Calculated properties

With GW (G₀W₀@PBEsol), we obtain for Ga2AlSb3 (space group P3m1) a computed VBM–CBM gap of 0.80 eV.
Calculations on Li2CuCl3 (space group P-3m1) with PET-OMat-S (machine-learned potential) yield an average volume per atom of 16.9 Å³/atom.
Calculations on fluorite HfH2 (space group Fm-3m) with r2SCAN meta-GGA yield a lowest zone-centre optic mode frequency (negative when imaginary) of 1065 cm^-1.
With DFT (PBEsol), we obtain for Li3AuO (space group Pm-3m) a Poisson's ratio (Hill) of 0.236, a longitudinal wave velocity of the polycrystalline aggregate of 4.016 km/s, a polycrystalline shear wave velocity of 2.361 km/s and a ΘD (elastic) of 341.2 K.
Calculations on PtS2 (space group P-3m1) with r2SCAN meta-GGA (remark: doubtful: the gap is so narrow that the bands may be crossed or inverted) yield a computed direct band gap of 0.804 eV.
Calculations on Ru4Ir (space group Cm) (+3% uniaxial strain along [010], other dimensions held) with DFT (PBEsol) yield a density of states within about 0.2 eV of the Fermi energy of 0.808 states/eV per atom, a strain energy of 21.85 meV per atom and a longitudinal stress in uniaxial tension (+) or compression (−) of 16.85 GPa.
Calculations on InGaS2 (space group P-6m2) with r2SCAN+D3(BJ) yield a computed VBM–CBM gap of 1.42 eV.
With r2SCAN meta-GGA, we obtain for Ta4AlC3 (space group P6_3/mmc) (-2.4% biaxial strain in the (0001) plane) an ε⊥ (normal to the (0001) plane) of 1.890 %.
Calculations on SiO2 (space group C2/c) (-1.5% uniaxial strain along [001]) with DFT (PBE) yield an electron band mass of 0.55 m₀. Experimentally, SiO2 (amorphous) has an electron mass of 0.5 m_e (film, tunnelling effective mass, thermally grown thin oxide, Fowler-Nordheim tunnelling).
With WC, we obtain for In3BP4 (space group P-43m) (remark: doubtful) a harmonic average of the effective mass of holes over crystal directions of 0.468 m₀.
With DFT-LDA, we obtain for Ge2C (space group P3m1) a computed VBM–CBM gap of 0.00 eV.
With LAK, we obtain for Li2TaNbO6 (space group R3) (-2.25% biaxial strain in the (11-20) plane) an electron band mass of 1.10 m₀.
With SevenNet-l3i5 (machine-learned potential), we obtain for ordered In0.4Ga0.6As (space group C2) (-3.6% uniaxial strain along [100]) an average volume per atom of 25.6 Å³/atom.
With DFT (PBEsol), we obtain for CuIn (space group R-3m) a density of states within about 0.2 eV of the Fermi energy of 0.399 states/eV per atom and a structural energy difference relative to the P3m1 form of -41.84 meV per atom.
Calculations on Ba2LiOsO6 (space group Fm-3m) (+1.5% biaxial strain in the (111) plane) with DFT (PBEsol) (remark: doubtful: the smearing may have much effect on the result) yield a magnetization M of 0.00 μ_B/atom.
Calculations on elpasolite Cs2LiYCl6 (space group Fm-3m) with r2SCAN meta-GGA yield a static dielectric constant of 9.5.